With PBEsol, we obtain for ordered Ba0.75Ca0.25 (110) (space group P4/mmm) (film 10.1 angstroms in thickness) a DOS within ~0.2 eV of EF of 1.446 states/eV per atom.